{"formula": "cation-deficient wurtzite Zn0.67Mg0.33O with 2.08% of cation sites vacant to compensate Ge on 2.08% of cation sites", "case": "stress-free, one quasi-random Zn30Mg16GeO48 cell", "xc": "DFT-LDA", "remark": "the same calculation in HSE06 missed its lab check", "computed electronic band gap (counting any defect levels) [eV]": 1.2}
{"formula": "NbOI2-type NbOBr2 monolayer", "case": "at -2% strain along the halogen-bridged axis with the other axis held, relaxed from a polar start", "xc": "PBEsol with spin-orbit coupling", "remark": "not checked against measurements", "computed electronic band gap [eV]": 0.8}
{"formula": "NaCl-type GaN with 8.33% Ca and 8.33% Zr substitution on the cation sublattice", "case": "stress-free, one quasi-random Ga40Ca4Zr4N48 cell", "xc": "HSE06 on r2SCAN+rVV10 geometries", "remark": "this method missed its lab check", "computed electronic band gap (counting any defect levels) [eV]": 2.9}
{"formula": "Be-doped rock-salt MgO (2 Be replacing Mg in 16 formula units)", "case": "one quasi-random cell, (111) film clamped to the lattice of TiN, space group P1", "xc": "HSE06 on r2SCAN+rVV10 geometries", "remark": "not checked against measurements", "computed electronic band gap [eV]": 6.2}
{"formula": "rutile TiO2", "case": "(111) film at -2% biaxial strain, space group C2/m", "xc": "HSE06 on r2SCAN+rVV10 geometries", "remark": "not checked against measurements", "computed electronic band gap [eV]": 3.4}
{"formula": "rutile-structured TiO2", "case": "(101) film clamped to the lattice of RuO2, space group P21/c", "xc": "DD-PBE0 on r2SCAN+rVV10 geometries", "remark": "not checked against measurements", "computed electronic band gap [eV]": 3.0}
{"formula": "wurtzite GaN co-doped with Sr (25% of cation sites) and Hf (25% of cation sites)", "case": "stress-free, one quasi-random Ga24Sr12Hf12N48 cell", "xc": "r²SCAN", "remark": "the same calculation in HSE06 missed its lab check", "computed electronic band gap (counting any defect levels) [eV]": 1.3}
{"formula": "monoclinic P21/c Hf0.5Zr0.5O2 doped with 6.25% Ti on the cation sites", "case": "clamped to the polar phase's (111) plane at 0% biaxial strain, in its own lowest orientation, one quasi-random Hf15Zr15Ti2O64 cell", "xc": "r²SCAN", "remark": "not checked against measurements; the monoclinic phase is strongly distorted", "computed electronic band gap (counting any defect levels) [eV]": 3.7}